First-principles data

methylated amorphous SiO2 with 2.8 Si-CH3/nm² and 1.4 OH/nm² (model of SiOCH), reaction O-H* + SiH3(NiPr2) → O-SiH3* + HNiPr2 (SiH3(NiPr2) = (diisopropylamino)silane), 1.45 nm² cell | r2SCAN+rVV10 (remark: one patch of a glass that a learned potential made; the slab may have a lower form) | d_TS(H–N) of the bond formed in the reaction: 1.07 angstrom | d_TS(Si–O) of the bond formed in the reaction: 2.44 angstrom | d_TS(O–H) of the bond cleaved in the reaction: 1.53 angstrom | d_TS(Si–N) of the bond cleaved in the reaction: 1.85 angstrom | lower limit on the imaginary-mode wavenumber at the TS: 121 cm^-1 | zero-point energy correction to the transition-state energy relative to the separated reactants: 0.11 eV